First-principles data

r²SCAN run on Ca₂MgRuO₆(10-1) surface [P2₁/c], terminated by O over O finished: outer atoms move out from slab middle (O) = -0.08 Å
HSE run on Ca₄Ir₀.₇₅Pd₀.₂₅O₆ [R-3c], randomly mixed alloy finished: calculated band gap = 1.42 eV
r²SCAN run on VPt [P4/mmm], (001) surface, ending in Pt over V finished: work function = 4.70 eV
r²SCAN run on Mg₂PtSi(10-11) surface [P6₃/mmc], terminated by Mg over MgSi finished: work function = 3.37 eV
r²SCAN with HSE06 band edges run on Cd2SnSiP4 [I-4], Sn vacancy (remark: further charges may be stable) finished: transition level above valence band (-3/-4) = 1.68 eV, transition level below conduction band (-3/-4) = 0.28 eV
r²SCAN run on Al₃O₃N(100) surface [Pnma], terminated by half a plane of Al₂O₂ over AlON finished: filled surface states above valence top = 1.07 eV, empty surface states below conduction bottom = 1.68 eV, tensile surface stress averaged over directions = 0.6 N/m
r²SCAN with HSE06 band edges run on NaErO₂ [C2/c], erbium self-interstitial, under the most favorable growth conditions for the defect (remark: further charges may be stable) finished: formation energy with Fermi level at valence band top (charge +3) = -8.48 eV
r²SCAN run on SrNi₂Si₂(001) surface [Cmcm], terminated by half a plane of Sr over Si finished: outer atoms move out from slab middle (Sr) = -0.30 Å
r²SCAN run on ScRh₃Si₇(10-11) surface [R-3c], terminated by half a plane of RhSi over Si, Si, RhSi and Sc finished: tensile surface stress averaged over directions = 0.9 N/m
r²SCAN run on Au₄Ga(001) surface [Cmmm], terminated by half a plane of Au over Au₂Ga finished: work function = 4.98 eV
HSE run on alpha-quartz SiO2 [P3221], Mg on Si's site next to interstitial K (remark: the host may rearrange around Mg_Si–K_i(+1); Mg_Si–K_i(+1) may not be converged; the host may rearrange around Mg_Si(+1); a lower state of Mg_Si(+1) may be missing) finished: binding energy (positive if they attract) (Fermi level at the valence band's top) = 0.75 eV
r²SCAN+rVV10 with HSE06 band edges run on Na2B12I12 [P-1], B vacancy, site 2i at 0.31 0.52 0.04, in equilibrium with the phases into which the crystal would decompose finished: formation energy with Fermi level in mid gap = 3.88 eV
RPA+ on HSE06's orbitals run on hafnium(IV) oxide, diffusion of interstitial nickel, monoclinic, net charge 0 (remark: this method missed its lab check) finished: migration barrier (within the (1 0 0) plane) = 2.01 eV
r²SCAN+rVV10 with HSE06 band edges run on In3AsSe6 [P-1], Sn on As's site, in the growth that favours it most finished: formation energy with Fermi level at valence band top (charge +1) = -0.25 eV, formation energy with Fermi level at valence band top (charge 0) = 0.52 eV, formation energy with Fermi level at valence band top (charge -1) = 1.30 eV
r²SCAN run on Ba3MgGeN4 [Pnna], (011) surface, ending in Ge over BaN, from the bulk band edges finished: ionization energy = 3.24 eV
r²SCAN+rVV10 with HSE06 band edges run on SrLaAuSe₂S [Cmcm], selenium vacancy defect (remark: further charges may be stable) finished: transition level above valence band (+2/0) = 0.47 eV, transition level below conduction band (+2/0) = 1.62 eV
DD-RSH-CAM run on cubic scandium sesquioxide, hydrogen on the oxygen site finished: transition level above valence band (+1/0) = 6.09 eV, transition level below conduction band (+1/0) = 1.20 eV, transition level above valence band (0/-1) = 6.42 eV, transition level below conduction band (0/-1) = 0.86 eV
r²SCAN+rVV10 run on calcium subnitride [P-3m1] finished: formation energy = -0.93 eV/atom
r²SCAN run on Sc₂Rh₅ZnB₂ [P4/mbm], dilute nitrogen on the boron site finished: heat of solution at saturation = 3.23 eV, change of volume = -0.4 Å³ per solute atom
PBE0 run on hafnium zirconate [Pc], lanthanum–yttrium defect pair (La_Zr–Y_Zr), ordered alloy phase (remark: the host may rearrange around La_Zr–Y_Zr(+2); the host may rearrange around La_Zr(+2)) finished: binding energy (positive if they attract) (La_Zr(+2) + Y_Zr(0) → La_Zr–Y_Zr(+2)) = 0.82 eV
r²SCAN with HSE06 band edges run on Ca₂(Se₂O₅)(SeO₃) [P-1], nitrogen on the oxygen site, Wyck. 2i, x/a = 0.25, y/b = 0.07, z/c = 0.96 finished: transition level above valence band (+3/+2) = 0.55 eV, transition level below conduction band (+3/+2) = 4.37 eV, transition level above valence band (+2/+1) = 1.20 eV, transition level below conduction band (+2/+1) = 3.72 eV, transition level above valence band (0/-1) = 2.32 eV, transition level below conduction band (0/-1) = 2.61 eV
r²SCAN with HSE06 band edges run on Ga₂GeO₅ [Cmcm], gallium on the germanium site, under the most favorable growth conditions for the defect finished: formation energy with Fermi level at valence band top (charge +2) = -0.10 eV, formation energy with Fermi level at valence band top (charge +1) = 0.70 eV, formation energy with Fermi level at valence band top (charge 0) = 1.68 eV, formation energy with Fermi level at valence band top (charge -1) = 3.05 eV
r²SCAN+rVV10 with HSE06 band edges run on KBiS2 [R-3m], Ni on Bi's site, in the growth that favours it most (remark: further charges may be stable) finished: formation energy with Fermi level at valence band top (charge +3) = 0.05 eV, formation energy with Fermi level at valence band top (charge +2) = 0.36 eV, formation energy with Fermi level at valence band top (charge +1) = 1.09 eV, formation energy with Fermi level at valence band top (charge 0) = 1.63 eV, formation energy with Fermi level at valence band top (charge -1) = 2.26 eV, formation energy with Fermi level at valence band top (charge -2) = 4.69 eV
HSE run on α-quartz GeO2 [P3121], Hf on Ge's site next to Y on Ge's site (remark: the host may rearrange around Hf_Ge–Y_Ge(+2); shallow levels aren't counted) finished: highest stable charge = 2 e